{"compound": "Ti2TaB6", "space_group": "#162", "system": "neutral B vacancy defect (Vac_B), 27-atom supercell", "method": "GGA-PBEsol", "near-Fermi-level density of states (DOS, window half-width ≈ 0.4 eV) [states/eV per atom]": 0.160}
{"compound": "La2PtPd5", "space_group": "Pbam", "method": "SOGGA", "near-Fermi-level density of states (DOS, window half-width ≈ 0.4 eV) [states/eV per atom]": 0.431}
{"compound": "CaPt4Au8", "space_group": "#12", "method": "vdW-DF3-opt1", "near-Fermi-level density of states (DOS, window half-width ≈ 0.4 eV) [states/eV per atom]": 0.468}
{"compound": "IrRh3Al12", "space_group": "Imm2", "method": "r²SCAN", "near-Fermi-level density of states (DOS, window half-width ≈ 0.4 eV) [states/eV per atom]": 0.188, "alloy formation enthalpy from the P63/mmc parent compounds IrAl3 and RhAl3 [meV atom⁻¹]": 2.045}
{"compound": "In2Ga6N7Sb", "space_group": "#6", "system": "neutral Ga-on-In antisite defect (Ga_In) (2-fold site), 32-atom supercell", "method": "GGA-PBEsol", "near-Fermi-level density of states (DOS, window half-width ≈ 0.4 eV) [states/eV per atom]": 0.107}
{"compound": "NbRhAu", "space_group": "I4mm", "system": "neutral Nb vacancy, 27-atom cell", "method": "r²SCAN", "near-Fermi-level density of states (DOS, window half-width ≈ 0.4 eV) [states/eV per atom]": 0.475}
{"compound": "TiMo2SiC4", "space_group": "P3m1", "system": "neutral O interstitial, 32-atom cell", "method": "EV93", "near-Fermi-level density of states (DOS, window half-width ≈ 0.4 eV) [states/eV per atom]": 0.280}
{"compound": "Ca2Cu3InGa4", "space_group": "#115", "system": "substitutional Ge on the In site (Ge_In), 1-in-4 replacement", "method": "GGA-PBEsol", "near-Fermi-level density of states (DOS, window half-width ≈ 0.4 eV) [states/eV per atom]": 0.375}
{"compound": "WMoCrC3", "space_group": "#156", "system": "neutral Mo vacancy defect (Vac_Mo), 24-atom supercell", "method": "r²SCAN", "remark": "doubtful: the average over energy may be far from the value at the Fermi level itself, and can even change the other way", "near-Fermi-level density of states (DOS, window half-width ≈ 0.4 eV) [states/eV per atom]": 0.298}
{"compound": "Mg2AuGa2", "space_group": "C2/m", "system": "Li substituting for Au, 1 in 6", "method": "GGA-PBEsol", "near-Fermi-level density of states (DOS, window half-width ≈ 0.4 eV) [states/eV per atom]": 0.315}
{"compound": "Ti4Ni4Ge3Si5", "space_group": "#6", "method": "vdW-DF2", "near-Fermi-level density of states (DOS, window half-width ≈ 0.4 eV) [states/eV per atom]": 0.664}
{"compound": "CaAuZnGa2", "space_group": "#44", "system": "neutral Ga vacancy defect (Vac_Ga) (5-fold site), 25-atom supercell", "method": "WC", "near-Fermi-level density of states (DOS, window half-width ≈ 0.4 eV) [states/eV per atom]": 0.405}
{"compound": "CsKTaBr4I2", "space_group": "#119", "method": "vdW-DF2", "near-Fermi-level density of states (DOS, window half-width ≈ 0.4 eV) [states/eV per atom]": 0.784}
{"compound": "HfRhGe", "space_group": "#157", "method": "OFR2", "near-Fermi-level density of states (DOS, window half-width ≈ 0.4 eV) [states/eV per atom]": 0.566}
{"compound": "alpha-NbPd3", "system": "substitutional Ge on the Pd site (Ge_Pd) (site 1 of 2), with 6.67% germanium", "method": "GGA-PBEsol", "near-Fermi-level density of states (DOS, window half-width ≈ 0.4 eV) [states/eV per atom]": 0.550}
{"compound": "BiNiF6", "space_group": "#148", "system": "substitutional Ge on the Bi site (Ge_Bi), 1-in-4 replacement", "method": "r²SCAN", "near-Fermi-level density of states (DOS, window half-width ≈ 0.4 eV) [states/eV per atom]": 0.189, "DOS spin polarization near E_F [%]": 64.61, "largest atomic spin magnetic moment [μB]": 1.239}